Computed values

## NiCoTe4 (P2/m)
r²SCAN results
largest site-resolved magnetic moment: 0.95 μ_B
μ0M: 0.05 T
absolute DOS spin polarization at EF: 24 %
min(E_non-FM) − EFM: 6 meV per magnetic atom

## Bi2Ge2O7 (Fd-3m), (110) surface
r²SCAN results
remark: may be polar
specific surface energy: 0.86 J m⁻²

## Ba3CaAs2F2 (P-1)
HSE06+D3 results
cell volume per atom: 26.6 Å³/atom

## Ag8Al7TcF32 (P-1)
r²SCAN results
ΔHf: -2.83 eV per atom

## K12Zn5GeS12 (P1), (02-1) slab
r²SCAN results
specific surface energy: 0.30 J m⁻²

## TlY2Cl7 (P21/c)
r²SCAN+rVV10 results
crystal density: 3.90 g/cc
decomposition energy (negative if stable): -10 meV/atom
E_coh: 4.46 eV per atom
experiment: TlY2Cl7 (phase not stated): density 3.77 g/cm³ (single crystal, 5% Ce-doped)

## Al3AsS3 (Pc)
r²SCAN+rVV10 results
crystal density: 2.70 g/cc
decomposition energy (negative if stable): 28 meV/atom
E_coh: 4.41 eV per atom

## Zn23PdO24 (C2/m)
r²SCAN results
cell volume per atom: 9.8 Å³/atom

## Nd3BeAlS7 (P63)
DD-r²SCANH results
remark: 4f levels left out
theoretical energy gap: 4.15 eV

## Hf4Pt4InSn3 (P-43m)
r²SCAN results
net magnetization: 0.00 Bohr magnetons per atom

## MgTaIrZn (F-43m)
r²SCAN results
cell volume per atom: 15.2 Å³/atom

## CsCu3O4 (Cmmm)
r²SCAN results
crystal density: 4.42 g/cc
decomposition energy (negative if stable): 63 meV/atom
E_coh: 3.86 eV per atom
density of states at the Fermi level: 0.03 per eV per atom

## Li2MgZr2N4 (R-3m), neutral N vacancy
r²SCAN results
M_tot(with vacancy) − M_tot(pristine): 0.00 μ_B

## SrCaU2O8 (R-3m)
r²SCAN results
ΔHf: -3.46 eV per atom

## La2O (P4/mmm)
r²SCAN+rVV10 results
crystal density: 7.16 g/cc
decomposition energy (negative if stable): 30 meV/atom
E_coh: 5.83 eV per atom
density of states at the Fermi level: 0.97 per eV per atom

## Tl4Nb2S11 (C2), (101) slab
r²SCAN results
specific surface energy: 0.09 J m⁻²

## Hf3C2S (P63/mmc), face: (0 0 1), rich: S
r²SCAN results
(001) surface energy γ for the lowest-energy termination at the sulfur-rich limit: 0.78 J m⁻²
work function of the most stable (001) termination in the S-rich limit: 6.57 eV

## lanthanum dysprosium oxide (Pnma)
HSE06 results
remark: 4f levels left out
theoretical energy gap: 6.31 eV

## BaGa2Te4 (I422)
HSE06 results
ΔHf: -0.94 eV per atom

## tetragonal barium peroxide (I4/mmm)
PBE0 results
ΔHf: -1.94 eV per atom
experiment: formation enthalpy -634 kJ/mol (298 K)

## CsK3Lu4Hf4O16 (C2/m)
r²SCAN results
mean surface energy of the equilibrium morphology: 0.34 J m⁻²
area fraction of the dominant facet family in the Wulff shape: 66 %
flatness of the equilibrium crystal shape: 4.91
elongation of the Wulff polyhedron: 1.18
energy of formation for a particle 5 nanometres in size: -3.215 eV per atom

## SrGeTe2 (R-3m)
r²SCAN results
modulus of elasticity in shear: 27 GPa
elastic modulus (E): 67 GPa

## Cs2La2GeTe2 (R-3m), (0001) slab
r²SCAN+rVV10 results
work function Φ: 2.09 eV

## Sc2W5B7 (Cmcm)
r²SCAN results
crystal density: 11.91 g/cc
decomposition energy (negative if stable): 18 meV/atom
E_coh: 7.10 eV per atom
density of states at the Fermi level: 0.23 per eV per atom